DFT results

| Formula | Symmetry | System | Method | Remark | Result |
|---|---|---|---|---|---|
| orthorhombic MgV2O5 | Cmcm | - | PBEsol | - | magnetic moment 0.2 Bohr magnetons per atom |
| trigonal TiMo3S4Se4 | P3m1 | - | r2SCAN+D3(BJ)-ATM | doubtful: the average over energy may be far from the value at the Fermi level itself, and can even change the other way | DOS within ~0.4 eV of EF 0.117 states/eV per atom |
| hexagonal CsZnAs | P-6m2 | (11-20)-oriented surface, 8.4 Å film | PBEsol+D3 | - | computed minimum vertical band gap 1.317 eV |
| orthorhombic Cu7Zn2Ga2 | Imm2 | - | PBEsol | - | formation enthalpy 0.0 eV per atom |
| monoclinic Co2Cu2In2BiSb | Pm | - | PET-OMat-S (machine-learned potential) | - | V/N 18 Å³/atom |
| BeGePAs | I212121 | neutral P vacancy, 64-atom cell, from the pure elements | PBEsol | - | formation enthalpy 2.7 eV |
| W3RhB3 | Cmcm | - | r2SCAN | - | unit cell dimension a 3.193 Å; lattice constant b 8.637 Å; c lattice constant 11.08 Å |
| monoclinic Pd4Au4Bi | C2/m | - | MACE-MPA-0 (machine-learned potential) | - | V/N 18 Å³/atom |
| trigonal Pb5SnS5Te | P3m1 | neutral Li in an interstitial position (Li_i), 36-atom cell | rVV10 | - | DOS within ~0.4 eV of EF 0.203 states/eV per atom |
| monoclinic La4Sn2O | P21/m | neutral missing La atom (V_La) (14-fold site), 28-atom cell, from the pure elements | r2SCAN | - | formation enthalpy 2.3 eV |
| monoclinic AgAs2 | P21/c | Cd-on-Ag substitution (Cd_Ag), 1 in 8 | HSE06 | - | computed largest gap near EF 0.649 eV; computed energy separation between the highest filled and lowest empty states 0.000 eV |
| orthorhombic In2AsSb | Pmc21 | neutral missing Sb atom (V_Sb), 32-atom cell, from the pure elements | r2SCAN | doubtful | formation enthalpy 2.4 eV |